Compound & Space group & Case & Functional & Remark & Result \\
\hline
HfZrO4 & Pc & Sc on Hf's site next to interstitial H, net spin 1 μB at charge -1 and 0 μB at charge -2 & HISS & one charge is never the lowest (negative U); such values missed their lab check & reorganization energy in charge state -1, from the optimized geometry of charge state -2 2.44 eV \\
diamond cubic Si & Fd-3m & Zn on Si's site next to interstitial Si, net spin 0 μB at charge +2 and 1 μB at charge +1 & hybrid DFT (HSE06) & it has rearranged away from the named sites; such values missed their lab check & reorganization energy in charge state +2, from the optimized geometry of charge state +1 0.01 eV; S$_{HR}$ in charge state +2, from the geometry of charge state +1 0.33; energy of the effective phonon mode at charge +2, 1D configuration coordinate for the +2/+1 transition 33 meV; reorganization energy in charge state +1, from the optimized geometry of charge state +2 0.01 eV; S$_{HR}$ in charge state +1, from the geometry of charge state +2 0.33; energy of the effective phonon mode at charge +1, 1D configuration coordinate for the +2/+1 transition 33 meV \\
monoclinic HfO2 & P21/c & Ca on Hf's site next to interstitial H, net spin 1 μB at charge 0 and 0 μB at charge -1 & DD-r2SCAN & one charge is never the lowest (negative U); from an extrapolated curve; such values missed their lab check & reorganization energy in charge state 0, from the optimized geometry of charge state -1 1.21 eV; S$_{HR}$ in charge state 0, from the geometry of charge state -1 38 \\
monoclinic Ga$_{2}$O$_{3}$ & - & ($\mathrm{V_{Ga}}$ + $\mathrm{F_{O}}$) complex, CN(Ga site) = 4 O at 1.84 Å on average, CN(O site) = 3 Ga at 1.91 Å on average, total moment 2 μ_B in the 0 charge state and 1 μ_B in the -1 charge state & DD-r2SCAN & such values missed their lab check & reorganization energy in charge state 0, from the optimized geometry of charge state -1 1.24 eV; S$_{HR}$ in charge state 0, from the geometry of charge state -1 29; energy of the effective phonon mode at charge 0, 1D configuration coordinate for the 0/-1 transition 37 meV; reorganization energy in charge state -1, from the optimized geometry of charge state 0 1.64 eV; S$_{HR}$ in charge state -1, from the geometry of charge state 0 38; energy of the effective phonon mode at charge -1, 1D configuration coordinate for the 0/-1 transition 39 meV \\
4H-CSi & - & ($\mathrm{O_{C}}$ + $\mathrm{N_{C}}$) complex, h and k C sites, moment 1 μB for q = 0 and 0 μB for q = -1, metastable structure for q = 0 & DFT (r2SCAN) & one charge is never the lowest (negative U); it has rearranged away from the named sites; from an extrapolated curve; such values missed their lab check & reorganization energy in charge state -1, from the optimized geometry of charge state 0 1.02 eV \\
alpha-Al$_{2}$O$_{3}$ & - & ($\mathrm{V_{O}}$ + $\mathrm{Ge_{Al}}$) complex, spin-polarized, total moment 0 μB at charge state +3 and 1 μB at charge state +2, not the lowest-energy structure but a metastable one at charge state +2 & DFT (r2SCAN) & one charge is never the lowest (negative U); the pair isn't bound at some charges; such values missed their lab check & reorganization energy in charge state +3, from the optimized geometry of charge state +2 1.56 eV; S$_{HR}$ in charge state +3, from the geometry of charge state +2 28; energy of the effective phonon mode at charge +3, 1D configuration coordinate for the +3/+2 transition 48 meV; reorganization energy in charge state +2, from the optimized geometry of charge state +3 1.57 eV; S$_{HR}$ in charge state +2, from the geometry of charge state +3 28; energy of the effective phonon mode at charge +2, 1D configuration coordinate for the +3/+2 transition 49 meV \\
diamond (C) & - & ($\mathrm{V_{C}}$ + $\mathrm{N_{C}}$) complex, μ$_{tot}$(q = 0) = 1 μB, μ$_{tot}$(q = -1) = 2 μB & hybrid DFT (HSE06) & may be a broken-symmetry spin state; such values missed their lab check & reorganization energy in charge state 0, from the optimized geometry of charge state -1 0.11 eV; S$_{HR}$ in charge state 0, from the geometry of charge state -1 1.2; energy of the effective phonon mode at charge 0, 1D configuration coordinate for the 0/-1 transition 86 meV; reorganization energy in charge state -1, from the optimized geometry of charge state 0 0.10 eV; S$_{HR}$ in charge state -1, from the geometry of charge state 0 1.2; energy of the effective phonon mode at charge -1, 1D configuration coordinate for the 0/-1 transition 82 meV \\
β-N$_{4}$Si$_{3}$ & - & ($\mathrm{V_{N}}$ + $\mathrm{C_{Si}}$) complex, at the N site with 3 Si neighbors (average distance 1.74 Å), spin moment 0 μB in the -1 charge state and 1 μB in the -2 charge state, with the -1 charge state in a metastable structure & hybrid DFT (HSE06) & such values missed their lab check & reorganization energy in charge state -1, from the optimized geometry of charge state -2 0.86 eV; S$_{HR}$ in charge state -1, from the geometry of charge state -2 10; energy of the effective phonon mode at charge -1, 1D configuration coordinate for the -1/-2 transition 74 meV; reorganization energy in charge state -2, from the optimized geometry of charge state -1 0.86 eV; S$_{HR}$ in charge state -2, from the geometry of charge state -1 10; energy of the effective phonon mode at charge -2, 1D configuration coordinate for the -1/-2 transition 75 meV \\